First-principles data

Formula, Space group, Functional, Remark, Formation energy from the elements [eV per atom]
SrScPt2Ga4, Amm2, HSE06, doubtful: it includes the strain energy of another functional's geometry, -0.83
Zn5HgS4Te2, Cm, PBEsol, -, -0.53
InGaAl2Sb4, I-4, LDA, doubtful: it includes the strain energy of another functional's geometry, -0.11
Zn2Pt4La, I4/mmm, AM05, doubtful: it includes the strain energy of another functional's geometry, -0.63